{"formula": "Cl-covered Si(001)-2×1, with one Ge atom just under the site", "case": "reaction H(g) + Cl* → HCl(g) (abstraction by a radical) at a surface Si atom, slab model with a 2.36 nm² lateral cell", "xc": "HSE06-D3(BJ)//r2SCAN+rVV10", "remark": "r2SCAN+rVV10 missed its lab check on barriers", "activation energy from the adsorbed state [eV]": 0.36, "transition-state energy relative to the separated reactants [eV]": 0.35, "activation energy of the reverse reaction starting from the adsorbed products [eV]": 0.89, "overall reaction barrier, maximum energy rise from any state to a subsequent state, including product desorption [eV]": 0.36}
{"formula": "bare (0001) face of alpha-phase Al2O3", "case": "ligand transfer O* + NbCl5 → O-NbCl4* + Cl*, which hands Cl to a top Al atom (originally bonded to 3 O), periodic surface cell, 1.37 nm² in area", "xc": "RPBE//r2SCAN+rVV10", "remark": "not checked against measurements; a higher saddle may lie on the way", "activation energy from the adsorbed state [eV]": -0.05, "transition-state energy relative to the separated reactants [eV]": -0.95, "reverse barrier [eV]": 0.67, "overall energy barrier (largest energy rise from any state to any later state) [eV]": 0.00}
{"formula": "a-Si3N4 with 4.3 NH2/nm² and 4.3 NH/nm²", "case": "reaction PhCOOH → C7H5O2* + H* (by O-H scission, opening one of the surface's Si-N bonds; PhCOOH = benzoic acid), 1.16 nm² of surface per supercell", "xc": "rev-vdW-DF2//r2SCAN+rVV10", "remark": "r2SCAN+rVV10 missed its lab check on barriers; its edge-sharing tetrahedra may be unusually reactive; one patch of a glass that a learned potential made; the saddle covers only part of the step; the slab has a lower form", "activation barrier from the adsorbed state [eV]": 0.47, "transition-state energy relative to the separated reactants [eV]": -0.62}
{"formula": "amorphous SiO2 with an areal OH density of 4.1 groups/nm²", "case": "reaction O-H* + O-HfCl3* → (O)2HfCl2* + HCl (later ligand exchange; following O-H* + HfCl4 → O-HfCl3* + HCl; the grafted Hf is bonded to one O and one OH of the surface), slab model with a 1.45 nm² lateral cell", "xc": "HSE06-D3(BJ)//r2SCAN+rVV10", "remark": "r2SCAN+rVV10 missed its lab check on barriers; a higher saddle may lie on the way; one patch of a glass that a learned potential made", "activation energy Ea [eV]": 0.53, "activation energy of the reverse reaction starting from the adsorbed products [eV]": 0.09, "overall reaction barrier, maximum energy rise from any state to a subsequent state, including product desorption [eV]": 0.78}
{"formula": "bare Cu(111)", "case": "reaction C4H4N* + H2 → pyrrole + H* at a full inhibitor layer of pyrrole (bound by pyrrole → C4H4N* + ½ H2; 4.0 per nm²), 1.48 nm² cell", "xc": "RPBE//r2SCAN+rVV10", "remark": "r2SCAN+rVV10 missed its lab check on layers' densities and losses", "activation barrier from the adsorbed state [eV]": 1.12, "transition-state energy relative to the separated reactants [eV]": 1.14, "adsorbed-product state energy with respect to the isolated reactants [eV]": -0.61, "overall reaction energy, separated reactants to separated products [eV]": -1.33, "ΔE_rxn (separated reactants → separated products, surface annealed) [eV]": -1.34, "energy required to desorb the gaseous product [eV]": -0.72}
{"formula": "pristine W(110)", "case": "reaction HfCp(NMe2)3 → Hf(NMe2)3* + C5H5* (HfCp(NMe2)3 = (cyclopentadienyl)tris(dimethylamido)hafnium), 1.13 nm² of surface per supercell", "xc": "RPBE//r2SCAN+rVV10", "remark": "r2SCAN+rVV10 missed its lab check on barriers; a higher saddle may lie on the way; crowded by its periodic images; the adsorbed molecule has a nearly broken bond; the saddle may be that of another motion", "activation barrier from the adsorbed state [eV]": 1.05}
{"formula": "slab of Si(111) whose top-layer atoms are each capped with one H", "case": "etch step (*Si)SiH2Cl + HCl(g) → *SiH + SiH2Cl2(g) (HCl breaking the last Si-Si back bond), simulation box with 1.15 nm² in-plane area", "xc": "r2SCAN+rVV10", "remark": "this method missed its lab check on barriers", "activation energy from the adsorbed state [eV]": 1.46, "transition-state energy relative to the separated reactants [eV]": 1.25, "reverse barrier height measured from the adsorbed product state [eV]": 2.09}
{"formula": "Si42C10O64 model of amorphous silicon oxycarbide containing 9 at.% carbon and no hydrogen", "case": "reaction Si-O + H2O → Si-OH + H-O of one molecule with one Si-O bond, one site chosen for a low-lying TS, d(Si–O) = 1.67 Å, ∠Si–O–Si = 133°, 4 O on the attacked Si, 2 Si on the leaving O", "xc": "rev-vdW-DF2 on r2SCAN+rVV10 geometries", "remark": "barely checked against measurements; the glass is a bond-switching model; other bonds change too; probably about 0.2 eV too low, to judge by coupled cluster on molecules; includes the molecule's move from another atom, where it may react more easily", "Ea (from the molecule's lowest state next to the bond) [eV]": 0.74}
{"formula": "H-covered 4H-SiC(0001)", "case": "reaction NH3(g) + H* → NH2* + H2(g) (exchange with a surface group; the two bonds swap partners) at a surface Si atom, 0.98 nm² cell", "xc": "ωB97M-V//r2SCAN+rVV10", "remark": "not checked against measurements", "activation energy from the adsorbed state [eV]": 1.60, "transition-state energy relative to the separated reactants [eV]": 1.49, "activation energy of the reverse reaction starting from the adsorbed products [eV]": 2.07, "overall reaction barrier, maximum energy rise from any state to a subsequent state, including product desorption [eV]": 1.60}
{"formula": "clean Si(001)-(2×1) with one As substituted at the closest like top-layer site that is not bonded to the reaction site", "case": "reaction BH3(g) → BH2* + H* (dissociative adsorption) at the two atoms of one dimer (bare Si and bare Si), slab model with a 2.36 nm² lateral cell", "xc": "HSE06-D3(BJ)//r2SCAN+rVV10", "remark": "r2SCAN+rVV10 missed its lab check on barriers", "activation energy from the adsorbed state [eV]": 0.07, "transition-state energy relative to the separated reactants [eV]": -2.12, "reverse barrier [eV]": 0.03}
{"formula": "a-TiO2 slab with 4.1 surface OH per nm²", "case": "reaction Mo(MeCp)(CO)2(NO) → Mo(MeCp)(CO)(NO)* + CO (Mo(MeCp)(CO)2(NO) = dicarbonyl(methylcyclopentadienyl)(nitrosyl)molybdenum), 1.46 nm² of surface per supercell", "xc": "HSE06-D3(BJ)//r2SCAN+rVV10", "remark": "r2SCAN+rVV10 missed its lab check on barriers; one patch of a glass that a learned potential made", "activation barrier from the adsorbed state [eV]": 1.48, "transition-state energy relative to the separated reactants [eV]": 0.28}
{"formula": "bare TiN(100) surface", "case": "reaction C6H6N* + H2 → aniline + H* at a full inhibitor layer of aniline (bound by aniline → C6H6N* + ½ H2; 4.5 per nm²), 1.78 nm² of surface per supercell", "xc": "rev-vdW-DF2//r2SCAN+rVV10", "remark": "r2SCAN+rVV10 missed its lab check on layers' densities and losses", "activation barrier from the adsorbed state [eV]": 0.48, "transition-state energy relative to the separated reactants [eV]": 0.30, "adsorbed-product state energy with respect to the isolated reactants [eV]": 0.06, "overall reaction energy, separated reactants to separated products [eV]": 1.60, "energy required to desorb the gaseous product [eV]": 1.54}